First-principles data

| compound | system | functional | ⟨Rh–C⟩ [Å] | shortest C···H contact between neighbouring molecules [Å] | shortest intermolecular H···H distance [Å] | shortest intermolecular C···C distance [Å] | shortest Rh···C contact between neighbouring molecules [Å] |
|---|---|---|---|---|---|---|---|
| solid Rh(nbd)(C5H5) | hypothetical molecular crystal built by substitution in the Co analogue's structure, C2/c, 8 f.u. in the primitive cell, crystallographic disorder replaced by an ordered arrangement | rev-vdW-DF2 | 2.199 | 2.64 | 2.15 | 3.52 | 4.03 |